First-principles data

GGA-PBEsol gives a neutral vacant Pt site (site 4 of 4) in tetragonal Ca2HfPt7P3 (I-4m2, no. 119) (26-atom simulation cell, with respect to the elemental phases) a formation energy E_f of 1.83 eV.